Simulation summary

formula & space group & case & theory & Cl LVM energy (lowest of 3 modes, fixed host) [meV] & second-lowest of the three local vibrational mode energies of Cl (host atoms fixed) [meV] & highest Cl vibrational frequency ħω in the rigid-lattice approximation [meV] \\
\hline
cubic tungsten & #229 & Cl at an interstitial site ($\mathrm{Cl_{i}}$), most stable position, Cl coordination: 4 W & r2SCAN & 42 & 66 & 66 \\
cubic tantalum monocarbide & #225 & Cl at an interstitial site ($\mathrm{Cl_{i}}$), most stable site, Cl takes a site of C and pushes that atom out, Cl next to 6 C and 6 Ta, host C displaced off the lattice sites & r2SCAN & 36 & 39 & 45 \\
NiSi & Pnma & Cl trapped at a vacancy of Si, Cl next to 6 Ni & r2SCAN & 24 & 28 & 31 \\
hexagonal tantalum mononitride & #189 & chlorine trapped by the nitrogen vacancy, Cl with 5 Ta and 4 N neighbors & r2SCAN & 47 & 51 & 57 \\